Within PET-OMat-S (machine-learned potential), monoclinic In₂Al₂N₃Sb in Pm is found to have a volume per atom of 17 Å^3/atom. tetragonal SrLiN in I4mm was studied in LDA, where its formation energy equals -0.2 eV per atom.